First-principles data

* (V_O + H) near the interface of amorphous SiO<sub>2</sub> with overlying monoclinic HfO<sub>2</sub>(001), 2.0 angstroms inside the SiO<sub>2</sub> (amorphous) from interface 1: r2SCAN (remark: one site in one model; the passivant doesn't stay bonded at the defect; includes a wider rearrangement of the stack; not checked against measurements) binding energy (positive if bound) relative to interstitial H 3.2 Å into the amorphous SiO2 (Fermi level at the VBM of monoclinic HfO2) -0.56 eV